First-principles data

According to r2SCAN, Ar migration by the interstitial mechanism in Al [Fm-3m] (at rest Ar takes a site of Al and pushes that atom out, at the highest saddle for diffusion in three dimensions, Ar next to 7 Al, host Al displaced off the lattice sites) has a minimum Ar-Al distance of 2.39 Å and an Ar–vacancy distance (vacancy on the nearest ideal Al site) of 0.97 Å.